Task: estimate the GGA-PBEsol result for Pt3Al (Pm-3m) (-0.8% biaxial strain in the (110) plane).
Answer: mean atomic volume 14 Å³ per atom

Q: What does GGA-PBEsol give for Ga2Nb5C3 (R-3m)?
A: The mean atomic volume is 14 Å³ per atom.

Task: estimate the GGA-PBEsol result for Be2Ge2P3As (C2).
Answer: mean atomic volume 18 Å³ per atom

Task: estimate the WC result for MgZnSe2 (I-42d).
Answer: mean atomic volume 25 Å³ per atom

Task: estimate the r²SCAN result for NbCs2O3F (I4mm).
Answer: mean atomic volume 19 Å³ per atom

Q: What does SOGGA give for CuGa3 (P42/mnm)?
A: The mean atomic volume is 17 Å³ per atom.

Q: What does PET-OMat-S (machine-learned potential) give for Al3Pt2Ta (P4/mmm)?
A: The mean atomic volume is 15 Å³ per atom.

Task: estimate the r²SCAN+D3(BJ) result for ordered Ta0.25Nb0.75B (Pm-3m) (+1.6% uniaxial deformation along [110]).
Answer: mean atomic volume 12 Å³ per atom